DFT results

| Formula | Space group | Case | Theory | Remark | Result |
|---|---|---|---|---|---|
| α-cristobalite SiO2(101) with 4.9 single silanols per nm² | - | surface O atom (bonded to H and Si, and to B of the adsorbate; donating an H bond to O; 0.1 Å below the adsorbate-free surface's top heavy atom) beside intact adsorbed BI3, coverage 0.61 per nm² | r2SCAN on r2SCAN+rVV10 geometries | - | Bader charge of O (ground state) -1.59 e; Bader charge of O (with the core hole, counting its charge) -0.99 e |
| W | Im-3m | randomly placed Ru atoms on W sites, 6.0 per 100 lattice sites | PBEsol | - | root-mean-square displacement of the atoms from their lattice sites 0.03 Å; largest principal strain against the perfect crystal at equal volume (in any cell, uncertain by up to 2 points) 0.1 % |
| OH-terminated a-Al2O3, reconstructed, then dosed with HCl at 3.6 nm⁻² | - | recoil ejection of Cl from the surface, kick along the outward normal to the Cl atom, which has no covalent bonds to the surface and is outermost, 1.11 nm² cell at 0 K | HSE06 on r2SCAN geometries | not checked against measurements; it's an ion on the surface but leaves neutral, so this includes moving an electron; a learned potential made the glass | frozen-atom removal energy (to take neutral Cl far away with every atom frozen) 5.47 eV |
| bare Al(111) surface | - | ordered monolayer of the phosphonic acid C12H11O3P (R-PO(OH)2 → RPO3H* + ½ H2, R = biphenyl-4-yl) | rev-vdW-DF2 | not checked against measurements; a thicker slab binds a little more weakly; a small difference, which magnifies errors; at one density or more, a proton has passed between the heads, so the equation gives their average form | reaction energy per added molecule (on going from 3.63 to 4.15 per nm², negative if favourable) -2.6 eV; reaction energy per added molecule (on going from 4.15 to 4.84 per nm², negative if favourable) -2.3 eV |
| macedonite (lead titanate) | - | interstitial Pd | DD-RSH-CAM | a lower state may be missing; this method missed its lab check on levels | zero phonon line (hole capture at charge +1) 2.29 eV; relaxation energy (hole capture at charge +1) 1.25 eV; mean phonon energy (hole capture at charge +1) 63 meV; lower bound on the Huang Rhys factor (hole capture at charge +1) 19.9; classical barrier to nonradiative capture (hole capture at charge +1) 0.22 eV; emission peak if radiative (hole capture at charge +1) 1.04 eV |
| zinc sulfide (ZnS) | F-43m | sheared along [11-2] on (111), cell otherwise free to relax | r²SCAN | - | lowest phonon frequency (over a small supercell's wavevectors without the translations, negative if imaginary, at 49% shear strain) 1.69 THz |
| Mo(acac)3* -> Mo(CH3C(O)CC(CH3)O)(acac)2* + H* on Mo(110), Si precoverage 11.4 per nm² | - | 1.75 nm² cell, acac: acetylacetonate | optB88-vdW//rev-vdW-DF2 | the same calculation in rev-vdW-DF2 missed its lab check on clean surfaces' barriers; the clean surface was searched harder than the layer; it binds differently on the clean surface | energy of the transition state less that on the clean surface, both relative to the gas 4.88 eV |
| 2H-tungsten diselenide | - | Se monovacancy neighboring P substituting for Se, 2H polytype, at the measured lattice, charge -1, C1 symmetry, local vibrational mode: the 2nd highest of 3 | HSE06 | - | harmonic wavenumber 351 cm-1 |